DFT results

| Formula | Symmetry | System | Method | Remark | Result |
|---|---|---|---|---|---|
| rubidium tin trichloride | Amm2, orthorhombic | (010) face, 11.4 Å slab | PBEsol+D3 | doubtful: the cells may differ in a second way, such as a distortion that only some of them made, so their differences needn't come from the stated change | valence band maximum below the vacuum level 5.51 eV |
| ordered Ta1.25Nb0.75N3 | Pm, monoclinic | - | PBEsol | - | formation energy per atom -1.18 eV atom⁻¹ |
| tantalum tin sulfide (TaSn2S6) | C2/m, monoclinic | two-dimensional crystal, 1 monolayer | r2SCAN | - | density of electronic states g(E) within roughly 0.2 eV on either side of the Fermi level 0.171 states/eV per atom |
| Na2HgSnSe4 | I-4 | - | r2SCAN | - | theoretical widest DOS gap near the Fermi level E_F 1.503 eV; theoretical highest occupied to lowest unoccupied eigenvalue gap 1.503 eV |
| ordered In0.75Ga0.25As0.5Sb0.5 | C2/m, monoclinic | (100) face, 20.1 Å slab | r2SCAN | - | electron work function 4.32 eV |
| scandium titanium vanadium oxide (Sc2TiVO6) | R3, rhombohedral | neutral Sc vacancy (Vac_Sc) (site 2 of 2), 40-atom supercell, elemental reference states | PBEsol | not the ground state | E_form 4.36 eV |
| HfPd4Zn5 intermetallic | P4/mmm, tetragonal | (110) face, 8.7 Å slab | PET-MAD-S 1.6 (machine-learned potential) | - | E_surf 1.39 J/m² |
| Ce2LiO3H | Immm, orthorhombic | (100) face, 6.9 Å slab | HSE06 | doubtful | CBM depth below vacuum 1.68 eV |
| IrNiCu4 intermetallic | P4/mmm, tetragonal | (101) face, 10.1 Å slab | BEEF-vdW | - | density of electronic states g(E) within roughly 0.2 eV on either side of the Fermi level 0.846 states/eV per atom |
| Ag4Cu | Cmcm | (100) surface, 4.0 Å film | LDA | - | electron work function 4.69 eV |
| Ga2Mg2S2Se3 | - | Cl at the S position (Cl_S) in a sheet, x_Cl = 12.5% | PBEsol | doubtful: the k-mesh, or the interpolation on it, may be too coarse | electron work function 3.81 eV |
| niobium vanadium phosphide (NbVP) | P31m, trigonal | neutral Nb vacancy (Vac_Nb), 27-site supercell | PBEsol | - | density of electronic states g(E) within roughly 0.4 eV on either side of the Fermi level 0.782 states/eV per atom |
| barium gallium selenide (BaGa2Se4) | Cccm, orthorhombic | - | r2SCAN+D3(BJ) | - | cell volume per atom 28.7 Å³/atom |
| FeCo3Al4 | P4/mmm | Ir substituting for Co (site 2 of 2), 1 in 12 | PBEsol | - | density of electronic states g(E) within roughly 0.4 eV on either side of the Fermi level 0.588 states/eV per atom; spin polarization ratio near the Fermi energy -19.00 %; maximum local spin moment 0.575 Bohr magnetons |
| ZrCl2I2 | P2/c, monoclinic | - | HSEsol | - | theoretical widest DOS gap near the Fermi level E_F 2.987 eV; theoretical highest occupied to lowest unoccupied eigenvalue gap 2.987 eV |
| titanium tantalum niobium carbide (TiTa2NbC4) | I-4m2, tetragonal | - | PET-OMat-S (machine-learned potential) | - | formation energy per atom -0.71 eV atom⁻¹ |
| Nb2CrPt9 intermetallic | P4/mmm, tetragonal | neutral Nb vacancy (V_Nb), 24-site supercell | r2SCAN | - | density of electronic states g(E) within roughly 0.4 eV on either side of the Fermi level 0.748 states/eV per atom; spin polarization ratio near the Fermi energy 29.83 %; total spin magnetic moment of the cell 6.618 Bohr magnetons; maximum local spin moment 3.551 Bohr magnetons |
| Sc3HfAl8 intermetallic | R3m, rhombohedral | Y at the Sc position (Y_Sc) (next to 12 Al, 1 Hf and 3 Sc), site fraction 1/12 | SevenNet-l3i5 (machine-learned potential) | - | substitution energy E_sub -0.04 eV |
| Mg4ZnSe5 | R3m | (11-20) surface, 6.2 Å film | HSE06 | - | E_surf 0.48 J/m² |
| HfTiSi | Pnma | (010) surface, 7.3 Å film | r2SCAN | - | electron work function 3.76 eV |
| Hf6MnZn5 | Immm | - | HSE06 | - | density of electronic states g(E) within roughly 0.4 eV on either side of the Fermi level 0.329 states/eV per atom |
| LaPd4Sn2 intermetallic | P4_2/mnm, tetragonal | (001) face, 4.2 Å slab | HSE06 | - | electron work function 4.01 eV |
| barium calcium zinc sulfide (BaCaZnS3) | Cmcm, orthorhombic | neutral Zn vacancy (V_Zn), 36-atom supercell, elemental reference states | PBEsol | doubtful | E_form 3.77 eV |
| CaAl3Ge | P1 | - | GAM | - | density of electronic states g(E) within roughly 0.4 eV on either side of the Fermi level 0.410 states/eV per atom |